Simulation summary

Formula  Space group  Case  Method  Remark  Result
SnTiSe₂Te₂  P2/m  -  HSE06+D3(BJ)  doubtful: it includes the strain energy of another functional's geometry  formation energy from the elements -0.59 eV/atom
potassium gold zirconium telluride (K₂Au₂ZrTe₄)  C222  -  DFT (PBEsol)  -  hole conductivity effective mass (directional harmonic mean) 0.584 m_e; G_Hill 10.72 GPa; Young's modulus (Voigt–Reuss–Hill average) 28.40 GPa; highest zone-center phonon frequency of the computed cell 228.9 cm^-1; νH 0.324; longitudinal acoustic velocity (polycrystalline average) 2.557 km/s
Sc₂PdAu intermetallic  P4/mmm  (110) surface, film thickness 4.7 Å  HISS  -  calculated band gap 0.00 eV
Sr₂SbBr  -  (001)-oriented film, slab thickness ca. 10 Å, Miller indices {100} in the underlying cubic lattice, Bi substitution at the outermost Sb positions  WC  -  electron affinity 2.91 eV
AgPd4Sn  F-43m  -  PBEsol+DMFT  -  calculated band gap 0.00 eV
yttrium nickel boride (Y₂Ni₃B₆)  Cmmm  (010) surface, film thickness 4.3 Å  DFT (LDA)  -  DOS within ~0.2 eV of EF 0.666 states/eV per atom
HfZr3O8  P422  -  TM  -  calculated band gap 3.89 eV
GaInBAs₃  Imm2  In-site Al (Al_In), substitution level 1/5  r²SCAN0  -  calculated largest energy gap near the Fermi level 1.681 eV; calculated gap between the highest occupied and lowest unoccupied levels 1.681 eV
(101)-oriented Ge₂Si surface  I4₁/amd  3.9 Å thick hydrogen-passivated film  DFT (LDA)  -  electron affinity 3.17 eV
zirconium platinum antimonide (Zr₃Pt₄Sb₄)  I-42m  neutral missing Pt atom (v_Pt), 33-atom supercell, elemental reference states  DFT (PBEsol)  -  formation energy 2.29 eV
(001)-oriented rocksalt gallium(II) telluride surface  -  film thickness 17.4 Å  hybrid DFT (HSE06)  doubtful: it includes the strain energy of another functional's geometry  surface energy γ 0.17 J m-2
Fe3Al4  I4/mmm  (100) surface, 7.4 Å film  MACE-MPA-0 (machine-learned potential)  -  surface energy γ 1.86 J m-2
Ta₃Au intermetallic  P4/mmm  (110) surface, film thickness 9.5 Å  hybrid DFT (HSE06)  doubtful: it includes the strain energy of another functional's geometry  surface energy γ 2.31 J m-2
Sc₄Pd₂AuIn intermetallic  R-3m  Pd-site Co (Co_Pd), substitution level 1/8  hybrid DFT (HSE06)  -  DOS within ~0.4 eV of EF 0.495 states/eV per atom; spin polarization ratio near the Fermi energy 1.93 %; max. atomic spin moment ms 1.974 Bohr magnetons
Al2GeO5  Cmcm  (001) surface, 9.4 Å film  hybrid DFT (HSE06)  -  calculated band gap 6.06 eV
lithium magnesium manganese fluoride (Li₂MgMnF₆)  R3  neutral antisite Mn on the Mg sublattice (Mn_Mg), 40 atoms/cell  DFT (PBEsol)  -  net spin magnetic moment per cell 25 Bohr magnetons; max. atomic spin moment ms 4.309 Bohr magnetons
SnGe4Si  Cm  -  MACE-MPA-0 (machine-learned potential)  without LO-TO splitting  highest Γ-point phonon frequency 327 cm^-1
NiAl₄ intermetallic  I4/mmm  -  SOGGA  -  cell volume per atom 14.4 Å³ per atom
yttrium platinum phosphide (Y₂Pt₈P)  Cm  neutral missing Pt atom (v_Pt) (site 2 of 5), 33 atoms/cell  DFT (r2SCAN)  -  largest host-atom relaxation distance 0.242 Å
Ga₅In₂P₆As  P1  neutral missing Ga atom (v_Ga) (site 1 of 5), 42 atoms/cell  DFT (PBEsol)  -  calculated gap between the highest occupied and lowest unoccupied levels 0.000 eV
RhBa₃C₃N₃  P6₃/m  C-site Al (Al_C), substitution level 1/12  DFT (r2SCAN)  -  max. atomic spin moment ms 0.031 Bohr magnetons
LiNbO3-type magnesium metatitanate  -  -  MACE-MPA-0+D3(BJ) (machine-learned potential)  -  min. optical phonon freq. at Γ (imag. as negative) 234.1 cm^-1
MgBi2O6  P42/mnm  Au substituting for Mg, 1 in 4  r²SCAN+rVV10  doubtful  net spin magnetic moment per cell 1.038 Bohr magnetons
hafnium manganese oxide (HfMnO₄)  P2/c  neutral missing O atom (v_O) (next to 1 Hf and 2 Mn), 24 atoms/cell  hybrid DFT (HSE06)  not the ground state  calculated largest energy gap near the Fermi level 2.042 eV; calculated gap between the highest occupied and lowest unoccupied levels 2.042 eV; net spin magnetic moment per cell 14 Bohr magnetons; max. atomic spin moment ms 3.670 Bohr magnetons